The (100) facet of CdMg2Se5Zn2 (space group I-4m2) (4.1 Å film) was studied in r2SCAN, where its valence band maximum below the vacuum level equals 6.02 eV.
The point defect V_{Ru}^{0} in BaRuY3 (space group P6_3/mmc) (30-atom cell, from the pure elements) was studied in PBEsol, where its energy of formation equals 1.59 eV.
The point defect V_{Ga}^{0} (9-fold site) in Ga4Pd6Y (space group P-6m2) (33-atom cell) was studied in AM05, where its mean density of states in a window of roughly ±0.4 eV centred on EF equals 0.406 states/eV per atom.
Within r2SCAN, Ag2GeHgSSe2Te (space group P1) (remark: doubtful: it includes the strain energy of another functional's geometry) is found to have an energy of mixing ΔE_mix (reference states: Ag2HgGeS2Se2 and Ag2HgGeTe2Se2, both in space group C2) of 7.344 meV/atom.
Within PBEsol, the point defect In_{Mn} in F2MnS2Sr2 (space group P-4m2) (1 in 4) is found to have a substitution energy E_sub of 1.01 eV.
Within HISS, the (010) facet of Ge3Se2Te (space group P2_1/m) (8.1 Å film) is found to have a valence band maximum below the vacuum level of 5.12 eV.
Within HSE12, the (010) facet of AlIn2P3 (space group Cm) (12.2 Å film) is found to have an electron affinity χ of 3.89 eV.
Within LDA, a two-dimensional crystal of Cl6Cu2Mo is found to have a calculated largest Eg near the Fermi energy of 0.494 eV and a calculated energy gap between occupied and unoccupied states of 0.000 eV.
Within r2SCAN+D3(BJ)-ATM, a neutral Nb-on-Cu antisite in Nb2MoCu (space group P4/mmm) (32-atom cell, from the pure elements) is found to have an energy of formation of 0.26 eV.
Within PBEsol, FeIn2O4 (space group I4_1/amd) is found to have a mean density of states in a window of roughly ±0.4 eV centred on EF of 0.448 states/eV per atom, a spin polarisation of the electronic states near the Fermi level of -93.71 % and a highest spin moment of any atom of 3.439 μB.
The (100) facet of F4Ir (space group Fdd2) (7.0 Å film) was studied in HISS, where its electron affinity χ equals 6.72 eV.
The point defect Ga_{B} (6-fold site) in B8Nb7Ru6 (space group P6/m) (1 in 16) was studied in HSE06, where its mean density of states in a window of roughly ±0.4 eV centred on EF equals 0.301 states/eV per atom.